Simulation summary

## an N vacancy near the interface of Si3N4 on the polar faces of GaN, 3.9 Å into the GaN from interface 1, the Ga face, (0001), of GaN against Si3N4, at a site bonded to 4 Ga
TASK results
remark: one site in one model; one charge is only metastable; the same calculation in HSE06 missed its lab check
thermodynamic charge-state transition energy (+3/+1) from the valence band top of GaN: -0.05 eV
thermodynamic charge-state transition energy (+2/+1) from the valence band top of GaN: -0.14 eV